Calculated properties

formula	symmetry	system	method	Bader charge of O (one atom 1.1 Å from the defect's centre) [e]	Bader charge of O (one atom 1.7 Å from the defect's centre) [e]	Bader charge of O (one atom 1.8 Å from the defect's centre) [e]	Bader charge of O (one atom 2.7 Å from the defect's centre) [e]	Bader charge of O (mean over 2 atoms 2.8 Å from the defect's centre) [e]	Bader charge of O (one atom 2.9 Å from the defect's centre) [e]
HfZrO<sub>4</sub> (hafnium zirconate)	Pc	scandium–yttrium defect pair (Sc<sub>Hf</sub>–Y<sub>Zr</sub>), defect with net charge 0 in the polar orthorhombic polymorph, (001) planes occupied alternately by hafnium and zirconium	r²SCAN	-1.33	-0.77	-0.69	-1.33	-1.33	-1.36